[HSE06 ΔSCF on r²SCAN+rVV10 geometries] AlN(0001) with 75% NH2 and 25% NH3 on the top-layer Al sites, surface Al atom (bonded to 3 N, and to O of the adsorbate; 1.9 Å below the adsorbate-free surface's top heavy atom) beside reacted CO2 (turned into CH2NO2 (with NH2 from the slab, on Al)), θ = 1.00 nm⁻² (remark: its lab check passed, but had no case like this; the slab has an unscreened polarization field; the slab's own field lowers the top's lines by roughly 0.55 eV against the substrate's; other products may be lower): Al 2p3/2 chemical shift referenced to the substrate's own Al 2p3/2 line = 0.21 eV
[HSE06 ΔSCF on r²SCAN+rVV10 geometries] bare non-crystalline Al2O3, surface Al atom (bonded to 3 O, and to O of the adsorbate; 0.1 Å below the adsorbate-free surface's top heavy atom) beside intact adsorbed acetylacetone (enol), θ = 0.90 nm⁻² (remark: one small patch, and a learned potential made the glass; at best metastable, as a reacted form is lower): Al 2p3/2 chemical shift referenced to the substrate's own Al 2p3/2 line = -0.43 eV